Calculated properties

Cu(110) under 1.5% of biaxial compression / r²SCAN+rVV10 / work function 4.38 eV